Calculated properties

Crystal & Space group & Case & Method & Remark & Result & measured \\
\hline
Hg$_{5}$S$_{4}$Se & I-4m2 & (100)-oriented surface, 6.3 Å film & WC & - & ionisation energy 5.5 eV & - \\
MgGeTe3 & Pm & - & DFT-PBEsol & - & E$_{f}$ -0.3 eV/atom & - \\
IrAg$_{2}$Mn$_{9}$N$_{3}$ & P-3m1 & - & PBE+rVV10L & - & DOS near E$_{F}$ (about ±0.4 eV) 0.770 states/eV per atom; spin polarisation near the Fermi level 17.22 %; maximum site-projected spin moment 3.142 μB & - \\
monoclinic KO$_{3}$Cl & - & (010)-oriented surface, 11.2 Å film & HSE06@PBE & - & electron affinity 0.9 eV & - \\
SiSn & P3m1 & gallium atom occupying a silicon lattice site (GaSi) (next to 1 Si and 3 Sn), 1 in 12 & WC & - & DOS near E$_{F}$ (about ±0.4 eV) 0.158 states/eV per atom & - \\
In2Al3As4Sb & Cm & Se substituting for As (site 4 of 4), 1 in 12 & DFT-PBE & doubtful & net spin magnetization integrated over the cell 0.105 μB; maximum site-projected spin moment 0.006 μB & - \\
MoTaS$_{2}$Se$_{2}$ & R3m & neutral vacancy on the selenium sublattice (VSe) (next to 3 Ta), 24-atom cell, from the pure elements & r2SCAN+D3(BJ) & - & formation enthalpy 2.4 eV & - \\
SnSSe & P3m1 & - & DFT-HSE06 & - & theoretical direct band gap 1.815 eV & - \\
AlInO$_{3}$ & C2/m & (100)-oriented surface, 12.8 Å film & DFT (LDA) & - & electron affinity 4.8 eV & - \\
AlAs & - & (110)-oriented surface, 6.1 Å film & DFT-PBE & - & electron affinity 5.0 eV & AlAs (F-43m): electron affinity = 3.5 eV (300 K) \\
WTaS$_{2}$Se$_{2}$ & P3m1 & neutral tantalum-on-tungsten antisite (TaW), 24-atom cell, from the pure elements & revPBE & doubtful: it includes the strain energy of another functional's geometry & formation enthalpy -0.7 eV & - \\
GaScN$_{2}$ & Pmn2$_{1}$ & (100)-oriented surface, 10.0 Å film & DFT-PBEsol & - & electron affinity 2.1 eV & - \\
NbW & Cmmm & (010) surface, 13.5 Å film & r2SCAN+SOC & - & theoretical band gap 0.0 eV & - \\
Pd$_{3}$NaO$_{4}$ & Pm-3n & cadmium atom occupying a sodium lattice site (CdNa), 1 in 4 & DFT-PBE & - & ΔE$_{sub}$ 0.9 eV & - \\
MnS2 & Pa-3 & (001) surface, 10.9 Å film & DFT-PBEsol & - & workfunction 5.0 eV & - \\
Cr3Se4 & C2/m & - & DFT-PBEsol & - & magnetization M 1.4 Bohr magnetons per atom & - \\